DFT results

Au8Ge (110) surface (I4/mmm), film thickness 12.3 Å
functional: DFT (LDA)
work function: 4.98 eV

VAu (010) surface (P2_1/m), film thickness 6.9 Å
functional: HSEsol+SOC
work function: 4.23 eV

V5Mo2, (100)-oriented slab, ~9 Å thick ({332} of the parent cubic lattice), outermost V replaced by Ta
functional: DFT-PBEsol
work function: 3.67 eV

WCrB (Immm), (100) surface, 9.1 Å film
functional: DFT-PBEsol
work function: 4.60 eV